Calculated properties

compound & system & method & remark & result \\
\hline
t-HfO2 & La_{Hf} & hybrid DFT (HSE06) & - & La displacement from the ideal lattice site, charge state +1 0.09 Å \\
Cl-exchanged α-quartz SiO2(0001) (9.7 geminal silanols per nm², 6.3 OH→Cl exchanges per nm²) & one impact of a neutral 50 eV Ar atom, incident along the normal, aimed at a point 0.1 Å from the highest Si atom, on a line that passes 1.97 Å from Cl 2.7 Å above the top and 1.32 Å from H 1.7 Å above the top, slab at 0 K, at the moment of the greatest force on the projectile & DFT (r2SCAN) & not checked against measurements; one trajectory, not a mean & PE vs. resting slab + distant projectile 21.50 eV \\